formula	system	functional	remark	adsorption energy, negative when adsorption is favourable [eV]
butanal adsorbed on dried amorphous SiO2, with strained, exposed Si and 1.4 free OH per nm²	adsorbed as the whole molecule, 0.69 per square nanometre	HSE06-D3//r2SCAN+rVV10	the same calculation in r2SCAN+rVV10 missed its lab check; one small patch, and a learned potential made the glass; the surface is metastable, as it has a lower form; at best metastable, as a reacted form is lower in r2SCAN+rVV10	-1.23
MeCHO adsorbed on Si(100)-(2×1), with one Cl on each dimer atom	coverage 0.85 per nm², intact	HSE06-D3//r2SCAN+rVV10	not checked against measurements; at best metastable, as a reacted form is lower in r2SCAN+rVV10	-0.22
MoO2Cl2 adsorbed on the hydroxylated (-111) surface of monoclinic HfO2 carrying 2.3 terminal OH, 2.3 bridging OH and 2.3 H2O per nm²	adsorbed as the whole molecule, 0.76 per square nanometre	RPA@PBEsol//r2SCAN+rVV10	not checked against measurements; a bond of the surface opens	-1.89